Zn2VO4 (Fd-3m): theory against experiment

Lattice constant a: calculated: DFT (r2SCAN) 8.381 Å | measured: 8.395 Å (spinel); 8.38 Å (inverse spinel)
Density: calculated: DFT (r2SCAN) 5.513 g/cm³ | measured: 5200 kg/m³, or 5.2 g/cm³